Compound, System, Functional, Remark, ¹¹⁵In nuclear quadrupole coupling constant (C_Q) [MHz]
amorphous InGaZnO4, "In atom (bonded to 5 O; 2.65 Å from the defect) at interstitial H (charge +1; as a hydroxyl; nearest metals Ga at 2.5 Å, Ga at 2.6 Å, In at 2.6 Å, Ga at 2.9 Å and Zn at 3.1 Å)", HSE06 on r²SCAN geometries, "such values missed their lab check, which had only other elements; a learned potential made the glass", 341